Computed values

Calculations on an ordered monolayer of the carboxylic acid C13H26O2 (R-COOH → RCOO* + ½ H2, R = dodecyl) on bare θ-TaN(0001), Ta termination (packing density 4.48 molecules/nm², 1 per supercell) with optB88-vdW on rev-vdW-DF2 geometries (remark: not checked against measurements; the uncoated surface has a lower, rebuilt form; a carboxylate has bent over, and binds through its carbon too) yield a SAM formation energy per molecule vs the unfunctionalized surface and gas-phase precursor (negative if exothermic) of -4.51 eV.